DFT results

According to GGA-PBEsol, SrKCO₃F (space group P-6m2) (remark: doubtful) has a direction-averaged hole mass mh (harmonic mean) of 1.701 mₑ. At the TPSS level, NbZr₂N₃ (space group Cmcm) (remark: doubtful: it includes the strain energy of another functional's geometry) shows a formation energy from the elements of -1.59 eV per atom. According to GGA-PBE, TiW (space group Cmmm) (+3% uniaxial strain along [010], other dimensions held) has a lowest optical phonon frequency at Γ (imaginary shown as negative) of 142.4 cm⁻¹. According to GGA-PBEsol, bismuth scandium oxide (BiScO₃) (space group P3m1) (remark: doubtful: the cell is unstable against strain in DFT) has a C11 of 182.4 GPa, a C12 of 169.3 GPa, a C13 of 107.2 GPa, a C33 of 133.3 GPa and a C44 of 66.37 GPa. According to GGA-PBE, Cu2AlGaO4 (space group P-3m1) has an electron band mass of 0.53 mₑ. According to HSE06@PBE, a 2D slab of zirconium disulphide (ZrS₂) (+2.4% uniaxial strain in its plane, at right angles to a shortest lattice vector) has a computed Eg^dir of 2.691 eV. According to r²SCAN, HfSiC₂ (space group P6₃mc) (on the lattice of TiSiC2) has a computed E_gap of 1.22 eV. At the rSCAN level, SrCaPI (space group Pmm2) shows a computed E_gap of 1.07 eV. According to GGA-PBE, Ga3PAs2 (space group Cm) (-2% uniaxial strain along [010]) has a strain energy of 3.333 meV per atom and a σ_uniaxial (tensile > 0) of -2.380 GPa. At the GGA-PBE level, Ag₂SeBr₆ (space group Fm-3m) shows a lowest optical phonon frequency at Γ (imaginary shown as negative) of -79.54 cm⁻¹ and a birefringence Δn (ne − no) of 0.000. According to r2SCAN0, AlSc₂InN₄ (space group P-4m2) (+1.5% biaxial strain in the (001) plane, other dimensions held) has a computed Eg^dir of 3.834 eV. At the GGA-PBEsol level, Zn₃Pd (space group P-6m2) (on the lattice of PdAg3) shows a C11 of 85.45 GPa, a C12 of 50.08 GPa, a C13 of 22.11 GPa, a C33 of 6.97 GPa and a C44 of 10.87 GPa. At the GGA-PBEsol level, Al₁₂W (space group Im-3) shows an atomic volume of 16.5 Å^3/atom. At the AM05 level, wurtzite cuprous iodide (+3% uniaxial strain along [0001], other dimensions held) shows a strain energy of 4.954 meV per atom. According to r²SCAN, VTaO₅ (space group P2₁/m) has a lattice parameter a of 3.917 Å, a unit-cell edge length b of 3.722 Å, a c-axis length of 12.40 Å, a theoretical density of 5.731 g cm⁻³, a mean nearest-neighbour distance of 1.796 Å and a β (conventional cell) of 90.09 °. According to MACE-MPA-0 (machine-learned potential), InPb₂AsO₆ (space group P4/mmm) has a lowest optical phonon frequency at Γ (imaginary shown as negative) of -258.4 cm⁻¹.